A C atom (in C6H18N3Zr; bonded to 3 H and N; one of 6 alike) of the adsorbed product of the step N-H* + Zr(NMe2)4 → N-Zr(NMe2)3* + HNMe2 on TiN(111), with a full layer of NH in the places of the next N (coverage 1.08 per nm²) was studied in r2SCAN on r2SCAN+rVV10 geometries (remark: an idealized termination; the product may have lower forms; the hole is probably overscreened in this small cell), where its Bader charge of C (with the core hole, counting its charge) equals -0.77 e and its adsorbate's gain of Bader electrons with the core hole (which overstates the charge transfer) equals 0.46.